When ordered Ge0.5Si2.5N4 (space group I-4, tetragonal) ((100) biaxial strain, ε = +3%) is calculated with HSE06@PBE, the calculated direct band gap is 5.070 eV.